{"formula": "bixbyite indium sesquioxide", "sg": "Ia-3, No. 206", "case": "Al_In–Mg_In complex, charge 0, spin 1/2, on the In site with 6 O at a mean 2.18 Å and the In site with 6 O at a mean 2.19 Å, about C1 symmetry, nucleus: In with 6 O at 2.10 to 2.26 Å, 3.93 Å from the atom with the most spin", "xc": "DD-PBE0 on HSE06 geometries", "remark": "a lower, rearranged state exists; the isotropic part lacks core polarization", "indium-115 isotropic HFC constant [MHz]": -30.9, "axial component of the ¹¹⁵In hyperfine tensor, (A∥ − a_iso)/2 [MHz]": 0.24}
{"formula": "zinc blende indium monophosphide", "case": "In_P center, charge +1, spin 3/2, about Td symmetry, nucleus: In with 3 P at 2.54 Å and 1 In at 2.84 Å, 2.84 Å from the atom with the most spin, mean of 4 alike", "xc": "PBEsol on HSE06 geometries", "remark": "the isotropic part lacks core polarization", "indium-115 isotropic HFC constant [MHz]": 120, "axial component of the ¹¹⁵In hyperfine tensor, (A∥ − a_iso)/2 [MHz]": 29.8}